Computed values

formula & symmetry & functional & mixing enthalpy with respect to Pmc21 GaAlAs2 and Pmc21 GaAlP2 [meV atom⁻¹] \\
\hline
ordered Ga0.5Al0.5As0.75P0.25 & Pm & GFN1-xTB (tight binding) & -15.76 \\